First-principles data

Compound; Symmetry; System; Method; Remark; Result
MoZrCrRu; P4mm; -; HSE; without LO-TO splitting; maximum zone-center phonon frequency (no LO-TO splitting) 321 cm⁻¹
Hf3NbS8; P-3m1; -; r2SCAN+rVV10; -; average DOS within approximately ±0.4 eV of the Fermi level 0.330 states/eV per atom
W4AlC2As; P-6m2; -; r²SCAN; -; formation energy per atom 0.13 eV atom⁻¹
Au2 Cd1 Cu1 Sc2; I4/mmm; -; GGA-PBEsol; -; cell volume per atom 17.6 Å³ per atom
Cs1 F3 Ta1; Pm-3m; in the CsVF3 lattice; GGA-PBEsol; doubtful: the cells may be in different spin or electronic states, so their differences needn't come from the stated change; highest Γ-point phonon frequency of the simulation cell 496.1 cm⁻¹
Ag3 Ga1; P-6m2; -; GGA-PBEsol; without LO-TO splitting; maximum zone-center phonon frequency (no LO-TO splitting) 194 cm⁻¹
Re1 Se3 Te1 W1; P3m1; -; r2SCAN+D3(BJ); -; average DOS within approximately ±0.2 eV of the Fermi level 0.457 states/eV per atom
Ca1 Ga1 Rh1 Sr1; R3m; -; r²SCAN; -; "300 K lattice-scattering resistivity in the basal plane 21.69 micro-ohm cm; c-axis resistivity due to electron-phonon scattering at 300 K 42.25 micro-ohm cm; EPC constant λ 0.383; mean free path of electrons at 300 K 7.230 nm"
rock salt sodium fluoride; Fm-3m; -1.5% equibiaxial strain in (111); GGA-PBEsol; -; "energy relative to the unstrained structure 2.034 meV atom⁻¹; average in-plane normal stress (+ tensile, − compressive) -1.498 GPa"
Pb5 Sn1 Te6; P-3m1; -; r2SCAN+rVV10; doubtful: it includes the strain energy of another functional's geometry; formation energy per atom -0.47 eV atom⁻¹
Ag2 In2 Mg1 Sr1; P-3m1; under +4.5% shear between [1-100] and [0001]; HSE; -; calculated bandgap energy 0.00 eV
Be1 Mg3 N2 O1; P4/mmm; -; SCAN; -; CBM effective mass 0.27 mₑ
N2 Sb1 Se2; C2/m; -; r2SCAN+D3(BJ)+SOC; -; average DOS within approximately ±0.4 eV of the Fermi level 0.318 states/eV per atom
Al1 Ba1 Ga1 S4; P4/nbm; -; HSE; -; calculated bandgap energy 3.83 eV
Al1 Ga1 P2; C2/m; at 0.5 GPa; GGA-PBEsol; -; min. optical phonon freq. at Γ (imag. as negative) 70.17 cm⁻¹
Ca1 La1 Y1 Zn1; I4/mmm; -; GGA-PBEsol; -; "average DOS within approximately ±0.2 eV of the Fermi level 1.224 states/eV per atom; Voigt–Reuss–Hill shear modulus 20.37 GPa; polycrystalline Young's modulus (Hill) 50.64 GPa; single-crystal elastic constant C11 65.53 GPa; single-crystal elastic constant C12 21.94 GPa; single-crystal elastic constant C13 21.87 GPa"
Cl6 Li1 Mo1; R-3; -; v2-sregTM; -; calculated bandgap energy 0.00 eV
PtSi4C4Sn; P3m1; -; GGA-PBEsol; -; min. optical phonon freq. at Γ (imag. as negative) 49.53 cm⁻¹
Ba1 Si4 Sr1; Immm; -; PET-OMat-S (machine-learned potential); without LO-TO splitting; maximum zone-center phonon frequency (no LO-TO splitting) 401 cm⁻¹
Hf1 S3 Se3 Zr2; P3m1; -; evGW0@r2SCAN; -; calculated bandgap energy 1.54 eV
Au2 Ga1 Pb1 Zn1; P3m1; -; PBEsol+D3(BJ); -; average DOS within approximately ±0.2 eV of the Fermi level 0.409 states/eV per atom
Ta2Mo2CN; P-3m1; -; PET-MAD-S 1.6 (machine-learned potential); -; bulk modulus B_0 240 GPa
Ge1 Si2 Ta2 V1; Cmmm; -; r²SCAN; without LO-TO splitting; maximum zone-center phonon frequency (no LO-TO splitting) 424 cm⁻¹
C1 Ge1 Si1; Imm2; uniaxial strain ε = +3% along [100]; r²SCAN; without LO-TO splitting; maximum zone-center phonon frequency (no LO-TO splitting) 667 cm⁻¹